crystal  symmetry  method  BSE absorption cross-section at the first B K-edge peak [Mb]
BH3O3  P-1  the Bethe-Salpeter equation for an X-ray absorption spectrum (on r²SCAN's bands)  10.41
BF6H2Na  C2  the Bethe-Salpeter equation for an X-ray absorption spectrum (on r²SCAN's bands)  16.528